Simulation summary

otherwise adsorbate-free GaN(10-10) surface, reaction GaCl2* → GaCl* + Cl* (decomposition of an adsorbed fragment; the group's Cl moves to a surface N atom that is two bonds from its site, and its Ga atom bonds to a surface Ga atom that is three or more bonds from its site) at two bonded surface atoms (Ga-H and N-GaCl2), periodic surface cell, 1.32 nm² by r2SCAN+rVV10 (remark: the surface rearranged as it relaxed) → d_Cl-N (new bond, final state) 1.77 Å, new Ga-Ga bond length in the product 2.47 Å